According to hybrid DFT (HSE06), Sb3AlN3As in Pm has a density of states within about 0.2 eV of the Fermi level of 0.174 states/eV per atom. According to BLYP, NiIn2 in Fm-3m has a density of states within about 0.2 eV of the Fermi level of 0.498 states/eV per atom and a mean Fermi velocity of 8.719 10⁵ m/s. At the r2SCAN+SOC level, Pt3Zn in Cmmm shows a density of states within about 0.2 eV of the Fermi level of 0.648 states/eV per atom and a mean Fermi velocity of 4.975 10⁵ m/s. At the MS1 level, NiAgCu3 in Imm2 (+3% biaxial strain in the (001) plane) shows a density of states within about 0.2 eV of the Fermi level of 0.442 states/eV per atom. At the DFT (r2SCAN) level, Nb5WC3 in P3m1 (remark: doubtful) shows a density of states within about 0.2 eV of the Fermi level of 0.366 states/eV per atom. At the HSEsol+SOC level, Ta6Cu3Ag in Amm2 shows a density of states within about 0.2 eV of the Fermi level of 0.473 states/eV per atom. According to DFT-PBEsol, Rh2ZnAl in Fm-3m (uniaxial [001] strain of -1%) has a density of states within about 0.2 eV of the Fermi level of 0.280 states/eV per atom, a mean Fermi velocity of 7.701 10⁵ m/s, an energy relative to the unstrained cell of 0.932 meV/atom and a uniaxial stress, positive in tension of -2.287 GPa. According to DFT (r2SCAN), TmBi2Se4Br in P4/mmm has a density of states within about 0.2 eV of the Fermi level of 0.861 states/eV per atom, a spin polarisation near the Fermi level of -76.41 % and a largest spin moment on one atom of 1.618 μB. According to HSE06+D3(BJ), TaS2 in P-3m1 (on the lattice of TaSe2) has a density of states within about 0.2 eV of the Fermi level of 0.463 states/eV per atom and a mean Fermi velocity of 5.908 10⁵ m/s. At the HSEsol level, CaCuPtSi2 in I-4m2 shows a density of states within about 0.2 eV of the Fermi level of 0.347 states/eV per atom. According to DFT (LDA), Ni2CoIn3 in Cmmm (same cell size and shape as Ni2AuIn3) has a density of states within about 0.2 eV of the Fermi level of 1.084 states/eV per atom, a spin polarisation near the Fermi level of -40.75 % and a largest spin moment on one atom of 0.609 μB. According to DFT-PBEsol, Y2Ru3Ni in R-3m (on the lattice of Sc2Ru3Ni) has a density of states within about 0.2 eV of the Fermi level of 0.613 states/eV per atom, a Drude plasma energy (mean over directions) of 3.641 eV, a Drude plasma energy (in the basal plane) of 4.258 eV, a Drude plasma energy (along c) of 1.873 eV, a resistivity times mean free path, ρλ (mean over directions) of 16.88 10⁻¹⁶ Ω m² and a resistivity times mean free path, ρλ (in the basal plane) of 12.43 10⁻¹⁶ Ω m². At the DFT-PBEsol level, CdAg in I41/amd (on the lattice of AuAg) shows a density of states within about 0.2 eV of the Fermi level of 0.273 states/eV per atom, a mean Fermi velocity of 13.60 10⁵ m/s, a Drude plasma energy (mean over directions) of 9.496 eV, a Drude plasma energy (in the basal plane) of 9.493 eV, a Drude plasma energy (along c) of 9.502 eV and a resistivity times mean free path, ρλ (mean over directions) of 8.164 10⁻¹⁶ Ω m². At the DFT (r2SCAN) level, Sr2TiRuO6 in I4/m shows a density of states within about 0.2 eV of the Fermi level of 0.212 states/eV per atom, a spin polarisation near the Fermi level of -100 % and a largest spin moment on one atom of 1.250 μB. According to rev-vdW-DF2, ordered Pt3Si0.5Ge0.5 in I-42m has a density of states within about 0.2 eV of the Fermi level of 0.278 states/eV per atom. At the DFT (LDA) level, OsInOCl4 in C2/m shows a density of states within about 0.2 eV of the Fermi level of 0.306 states/eV per atom. At the DFT-PBEsol level, Ta3N in P-6m2 shows a density of states within about 0.2 eV of the Fermi level of 0.721 states/eV per atom and a mean Fermi velocity of 3.931 10⁵ m/s. At the DFT (r2SCAN) level, Ti5Mo3 in Pmm2 shows a density of states within about 0.2 eV of the Fermi level of 1.390 states/eV per atom. At the hybrid DFT (HSE06) level, NbIrNiAl in F-43m shows a density of states within about 0.2 eV of the Fermi level of 0.838 states/eV per atom and a mean Fermi velocity of 2.565 10⁵ m/s. According to WC, C40 vanadium disilicide in P6222 (ε_biax = +2% in the (11-20) plane) has a density of states within about 0.2 eV of the Fermi level of 0.611 states/eV per atom. At the SCAN level, Pd5Ag3 in Cmmm ([010] axis strained by +1.6%, remaining dimensions unchanged) shows a density of states within about 0.2 eV of the Fermi level of 0.767 states/eV per atom. At the DFT-PBEsol level, PtAu2Cu4 in I4/mmm shows a density of states within about 0.2 eV of the Fermi level of 0.328 states/eV per atom, a shear modulus (Hill average) of 55.59 GPa, a Young's modulus (Hill average) of 149.8 GPa, an elastic constant C11 of 237.0 GPa, an elastic constant C12 of 106.0 GPa and an elastic constant C13 of 147.3 GPa. According to DFT (LDA), Mo2RuCu in Cmmm has a density of states within about 0.2 eV of the Fermi level of 0.674 states/eV per atom and a mean Fermi velocity of 4.787 10⁵ m/s. At the DFT (LDA) level, HfPtCu2 in P4/mmm shows a density of states within about 0.2 eV of the Fermi level of 0.907 states/eV per atom and a mean Fermi velocity of 3.207 10⁵ m/s. At the HSE12s level, V3Li in Cmmm shows a density of states within about 0.2 eV of the Fermi level of 0.584 states/eV per atom and a mean Fermi velocity of 4.551 10⁵ m/s. At the optPBE-vdW level, PtNiGe2Si2 in R-3m (uniaxial [0001] strain of +2.4%) shows a density of states within about 0.2 eV of the Fermi level of 0.350 states/eV per atom. According to DFT (LDA), CaPdGaGe in R3m has a density of states within about 0.2 eV of the Fermi level of 0.434 states/eV per atom and a mean Fermi velocity of 5.993 10⁵ m/s. At the LDA (VWN) level, Ti2CuGe in P4/mmm (ε_biax = -1% in the (001) plane) shows a density of states within about 0.2 eV of the Fermi level of 1.011 states/eV per atom and a mean Fermi velocity of 2.655 10⁵ m/s. According to optB88-vdW, BaSrCu2As2 in P-3m1 has a density of states within about 0.2 eV of the Fermi level of 0.106 states/eV per atom. At the r2SCAN+SOC level, MoPt2-type WPt2 ([100] axis strained by -2.25%, remaining dimensions unchanged) shows a density of states within about 0.2 eV of the Fermi level of 0.514 states/eV per atom, a mean Fermi velocity of 5.802 10⁵ m/s, an energy relative to the unstrained cell of 13.47 meV/atom and a uniaxial stress, positive in tension of -13.38 GPa. At the HSE12s level, ZrTaZn4 in F-43m shows a density of states within about 0.2 eV of the Fermi level of 0.757 states/eV per atom. According to optB88-vdW, Nb3Ru4Ag in I4/mmm (on the lattice of Nb3Ru4Cu) has a density of states within about 0.2 eV of the Fermi level of 0.434 states/eV per atom.